Calculated properties

crystal	symmetry	functional	result
Pt6Pd2La2P	Amm2	r²SCAN	volume per atom 18.6 Å³ per atom
VTl2IBr5	Imm2	r²SCAN+U+rVV10	Neel temperature 2.7 K; magnetic transition temperature from mean-field theory (MFT) 3.8 K; θ_CW -5.4 K; magnon band width 2.4 meV; maximum magnon propagation speed 1.9 km s⁻¹; minimum magnon velocity v_min 0.90 km s⁻¹